We ran DFT-r2SCAN on Ti2SiC (P6_3/mmc, #194) and found that its root-mean-square Fermi velocity is 5.36 10⁵ m/s, its plasma frequency along a is 4.90 eV, its plasma frequency along b is 4.90 eV and its plasma frequency along c is 4.52 eV. We ran DFT-r2SCAN on Li6TlSn3 (P2_1/m, #11) and found that its root-mean-square Fermi velocity is 6.14 10⁵ m/s, its plasma frequency along a is 3.32 eV, its plasma frequency along b is 3.69 eV and its plasma frequency along c is 2.92 eV. We ran DFT-r2SCAN on Y4ZrSi3 (P-31m) and found that its root-mean-square Fermi velocity is 2.80 10⁵ m/s, its plasma frequency along a is 2.21 eV, its plasma frequency along b is 2.21 eV and its plasma frequency along c is 1.82 eV. We ran DFT-r2SCAN on TiGaAl2 (I4/mmm, #139) and found that its root-mean-square Fermi velocity is 5.96 10⁵ m/s, its plasma frequency along a is 4.82 eV, its plasma frequency along b is 4.82 eV and its plasma frequency along c is 4.20 eV. When Ag2Si (Fm-3m) is calculated with DFT-r2SCAN, the root-mean-square Fermi velocity is 11.47 10⁵ m/s, the plasma frequency along a is 8.40 eV, the plasma frequency along b is 8.40 eV and the plasma frequency along c is 8.40 eV. We ran DFT-r2SCAN on D023 ZrAl3 and found that its root-mean-square Fermi velocity is 7.45 10⁵ m/s, its plasma frequency along a is 4.85 eV, its plasma frequency along b is 4.85 eV and its plasma frequency along c is 3.52 eV. When BaOsSi (P4/nmm, #129) is calculated with DFT-r2SCAN, the root-mean-square Fermi velocity is 3.24 10⁵ m/s, the plasma frequency along a is 2.69 eV, the plasma frequency along b is 2.69 eV and the plasma frequency along c is 1.07 eV. When SrPd3Zn2 (P6/mmm, #191) is calculated with DFT-r2SCAN, the root-mean-square Fermi velocity is 8.32 10⁵ m/s, the plasma frequency along a is 3.58 eV, the plasma frequency along b is 3.58 eV and the plasma frequency along c is 7.52 eV. When Li2PdAl (F-43m) is calculated with DFT-r2SCAN, the root-mean-square Fermi velocity is 9.46 10⁵ m/s, the plasma frequency along a is 7.64 eV, the plasma frequency along b is 7.64 eV and the plasma frequency along c is 7.64 eV. We ran DFT-r2SCAN on CaCuSn (P63/mmc) and found that its root-mean-square Fermi velocity is 6.82 10⁵ m/s, its plasma frequency along a is 4.31 eV, its plasma frequency along b is 4.31 eV and its plasma frequency along c is 6.61 eV. We ran DFT-r2SCAN on Ti2Pd3 (Cmcm, #63) and found that its root-mean-square Fermi velocity is 2.84 10⁵ m/s, its plasma frequency along a is 2.68 eV, its plasma frequency along b is 3.08 eV and its plasma frequency along c is 3.24 eV. When SrAg8Al4 (I4/mmm, #139) is calculated with DFT-r2SCAN, the root-mean-square Fermi velocity is 7.46 10⁵ m/s, the plasma frequency along a is 4.49 eV, the plasma frequency along b is 4.49 eV and the plasma frequency along c is 5.29 eV. We ran DFT-r2SCAN on Li6Au3In (P21/m) and found that its root-mean-square Fermi velocity is 5.71 10⁵ m/s, its plasma frequency along a is 3.42 eV, its plasma frequency along b is 4.27 eV and its plasma frequency along c is 2.88 eV. When Al3Si (Pm-3m) is calculated with DFT-r2SCAN, the root-mean-square Fermi velocity is 14.48 10⁵ m/s. When Ta3Nb7 (C2/m, #12) is calculated with DFT-r2SCAN, the root-mean-square Fermi velocity is 5.12 10⁵ m/s, the plasma frequency along a is 7.20 eV, the plasma frequency along b is 7.19 eV and the plasma frequency along c is 7.10 eV. When TaS2 (P6_3/mmc, #194) is calculated with DFT-r2SCAN, the root-mean-square Fermi velocity is 2.49 10⁵ m/s, the plasma frequency along a is 2.50 eV, the plasma frequency along b is 2.50 eV and the plasma frequency along c is 0.95 eV. When TiV2C (P4/nmm, #129) is calculated with DFT-r2SCAN, the root-mean-square Fermi velocity is 2.38 10⁵ m/s. We ran DFT-r2SCAN on tetragonal Pt2Si and found that its root-mean-square Fermi velocity is 11.57 10⁵ m/s, its plasma frequency along a is 6.20 eV, its plasma frequency along b is 6.20 eV and its plasma frequency along c is 9.18 eV. We ran DFT-r2SCAN on Pt2RhGe (I4/mcm) and found that its root-mean-square Fermi velocity is 2.92 10⁵ m/s, its plasma frequency along a is 3.33 eV, its plasma frequency along b is 3.33 eV and its plasma frequency along c is 3.10 eV. When NaZr3N4 (R-3m) is calculated with DFT-r2SCAN, the root-mean-square Fermi velocity is 5.29 10⁵ m/s, the plasma frequency along a is 3.83 eV, the plasma frequency along b is 3.83 eV and the plasma frequency along c is 0.73 eV. We ran DFT-r2SCAN on K2BaBi3O9 (P-3m1, #164) and found that its root-mean-square Fermi velocity is 11.25 10⁵ m/s, its plasma frequency along a is 3.52 eV, its plasma frequency along b is 3.52 eV and its plasma frequency along c is 3.02 eV. We ran DFT-r2SCAN on Cu3Au-type TiPt3 and found that its root-mean-square Fermi velocity is 3.76 10⁵ m/s, its plasma frequency along a is 2.46 eV, its plasma frequency along b is 2.46 eV and its plasma frequency along c is 2.46 eV. We ran DFT-r2SCAN on V2AlC MAX phase and found that its root-mean-square Fermi velocity is 3.46 10⁵ m/s, its plasma frequency along a is 4.74 eV, its plasma frequency along b is 4.74 eV and its plasma frequency along c is 2.18 eV. When Sc2Co3Al (R-3m, #166) is calculated with DFT-r2SCAN, the root-mean-square Fermi velocity is 2.66 10⁵ m/s. We ran DFT-r2SCAN on Zr8C3N4 (C2/m, #12) and found that its root-mean-square Fermi velocity is 6.08 10⁵ m/s, its plasma frequency along a is 3.72 eV, its plasma frequency along b is 3.57 eV and its plasma frequency along c is 3.47 eV. When Sc2NiS (R-3m, #166) is calculated with DFT-r2SCAN, the root-mean-square Fermi velocity is 3.00 10⁵ m/s, the plasma frequency along a is 3.41 eV, the plasma frequency along b is 3.41 eV and the plasma frequency along c is 2.34 eV. We ran DFT-r2SCAN on Mg2B (P-3m1) and found that its root-mean-square Fermi velocity is 8.84 10⁵ m/s, its plasma frequency along a is 6.26 eV, its plasma frequency along b is 6.26 eV and its plasma frequency along c is 5.27 eV. We ran DFT-r2SCAN on WSi (P4/nmm, #129) and found that its root-mean-square Fermi velocity is 5.92 10⁵ m/s, its plasma frequency along a is 3.44 eV, its plasma frequency along b is 3.44 eV and its plasma frequency along c is 3.40 eV. We ran DFT-r2SCAN on CrB-type ZrAl and found that its root-mean-square Fermi velocity is 5.12 10⁵ m/s, its plasma frequency along a is 6.06 eV, its plasma frequency along b is 3.34 eV and its plasma frequency along c is 3.56 eV. When Sc2RuCu (P4/mmm, #123) is calculated with DFT-r2SCAN, the root-mean-square Fermi velocity is 5.19 10⁵ m/s, the plasma frequency along a is 4.58 eV, the plasma frequency along b is 4.58 eV and the plasma frequency along c is 6.15 eV. We ran DFT-r2SCAN on LiSc2Os (Fm-3m, #225) and found that its root-mean-square Fermi velocity is 4.22 10⁵ m/s, its plasma frequency along a is 4.36 eV, its plasma frequency along b is 4.36 eV and its plasma frequency along c is 4.36 eV. When La5IrS4 (I4/mmm, #139) is calculated with DFT-r2SCAN, the root-mean-square Fermi velocity is 3.76 10⁵ m/s, the plasma frequency along a is 3.44 eV, the plasma frequency along b is 3.44 eV and the plasma frequency along c is 2.35 eV.